First-principles data

triclinic RbSnScF6 (space group No. 1) was studied in PET-MAD-S 1.6 (machine-learned potential) (remark: doubtful), where its isotropic shear modulus μ (Hill approximation) equals 11.68 GPa, its polycrystalline Young's modulus (Hill) equals 29.20 GPa, its ν_H equals 0.250, its polycrystalline longitudinal sound velocity equals 2.985 km/s, its S-wave velocity of the polycrystalline material equals 1.723 km/s and its Θ_D (elastic) equals 221.4 K. Within PET-OMat-S (machine-learned potential), orthorhombic WRuRhPt (space group No. 47) is found to have an isotropic shear modulus μ (Hill approximation) of 160.6 GPa, a polycrystalline Young's modulus (Hill) of 405.9 GPa, a ν_H of 0.264, a polycrystalline longitudinal sound velocity of 5.511 km/s, a S-wave velocity of the polycrystalline material of 3.122 km/s and a Θ_D (elastic) of 422.1 K. monoclinic TaNb3As2P2 (space group No. 8) was studied in DFT (PBEsol), where its isotropic shear modulus μ (Hill approximation) equals 105.2 GPa, its polycrystalline Young's modulus (Hill) equals 266.9 GPa, its maximum zone-centre phonon frequency ω_max of the modelled cell equals 396.8 1/cm, its alloy formation enthalpy from the Cm parent compounds Nb2AsP and Ta2AsP equals -0.528 meV/atom, its ν_H equals 0.269 and its polycrystalline longitudinal sound velocity equals 6.239 km/s. Within PET-OMat-S (machine-learned potential), orthorhombic VNb2CN2 (space group No. 38) is found to have an isotropic shear modulus μ (Hill approximation) of 202.8 GPa, a polycrystalline Young's modulus (Hill) of 497.9 GPa, a ν_H of 0.227, a polycrystalline longitudinal sound velocity of 8.874 km/s, a S-wave velocity of the polycrystalline material of 5.272 km/s and a Θ_D (elastic) of 793.8 K. cubic Ra2LaMoO6 (space group No. 225) was studied in PET-MAD-S 1.6 (machine-learned potential), where its isotropic shear modulus μ (Hill approximation) equals 69.11 GPa, its polycrystalline Young's modulus (Hill) equals 170.5 GPa, its single-crystal elastic constant C11 equals 252.9 GPa, its single-crystal elastic constant C12 equals 33.42 GPa, its single-crystal elastic constant C44 equals 50.26 GPa and its ν_H equals 0.233. tetragonal InPO4 (indium(III) phosphate) (space group No. 141) was studied in PET-OMAD-S (machine-learned potential), where its isotropic shear modulus μ (Hill approximation) equals 62.33 GPa, its polycrystalline Young's modulus (Hill) equals 164.1 GPa, its single-crystal elastic constant C11 equals 236.1 GPa, its single-crystal elastic constant C12 equals 41.32 GPa, its single-crystal elastic constant C13 equals 125.6 GPa and its single-crystal elastic constant C33 equals 384.4 GPa. monoclinic Pb3SnTe4 (space group No. 12) was studied in PET-MAD-S 1.6 (machine-learned potential), where its isotropic shear modulus μ (Hill approximation) equals 20.49 GPa, its polycrystalline Young's modulus (Hill) equals 52.22 GPa, its ν_H equals 0.275, its polycrystalline longitudinal sound velocity equals 2.959 km/s, its S-wave velocity of the polycrystalline material equals 1.650 km/s and its Θ_D (elastic) equals 168.0 K. cubic Mg3HgSe4 (space group No. 215) was studied in PET-OMAD-S (machine-learned potential), where its isotropic shear modulus μ (Hill approximation) equals 12.22 GPa, its polycrystalline Young's modulus (Hill) equals 33.73 GPa, its single-crystal elastic constant C11 equals 55.72 GPa, its single-crystal elastic constant C12 equals 42.14 GPa, its single-crystal elastic constant C44 equals 18.11 GPa and its ν_H equals 0.380. Within r2SCAN meta-GGA, orthorhombic AgCu2AsO4 (space group No. 31) is found to have an isotropic shear modulus μ (Hill approximation) of 27.39 GPa, a polycrystalline Young's modulus (Hill) of 74.65 GPa, a ν_H of 0.363, a polycrystalline longitudinal sound velocity of 4.531 km/s, a S-wave velocity of the polycrystalline material of 2.102 km/s and a Θ_D (elastic) of 303.6 K. monoclinic Be2TeS (space group No. 10) was studied in MACE-MPA-0+D3(BJ) (machine-learned potential), where its isotropic shear modulus μ (Hill approximation) equals 24.15 GPa, its polycrystalline Young's modulus (Hill) equals 58.80 GPa, its maximum zone-centre phonon frequency ω_max of the modelled cell equals 579.9 1/cm, its alloy formation enthalpy from the R-3m parent compounds BeTe and BeS equals 34.25 meV/atom and its ν_H equals 0.217. Within SevenNet-l3i5 (machine-learned potential), Hf2TaTi3N6 (space group R32) is found to have an isotropic shear modulus μ (Hill approximation) of 129.0 GPa, a polycrystalline Young's modulus (Hill) of 338.5 GPa, a single-crystal elastic constant C11 of 498.9 GPa, a single-crystal elastic constant C12 of 211.1 GPa, a single-crystal elastic constant C13 of 187.7 GPa and a single-crystal elastic constant C33 of 532.5 GPa. Within MACE-MPA-0 (machine-learned potential), tetragonal In3PTe2 (space group No. 139) (remark: doubtful: it relaxed to a cell whose proportions differ from the given one's by over 8%) is found to have an isotropic shear modulus μ (Hill approximation) of 18.36 GPa, a polycrystalline Young's modulus (Hill) of 47.20 GPa, a single-crystal elastic constant C11 of 92.22 GPa, a single-crystal elastic constant C12 of 44.16 GPa, a single-crystal elastic constant C13 of 25.83 GPa and a single-crystal elastic constant C33 of 28.58 GPa.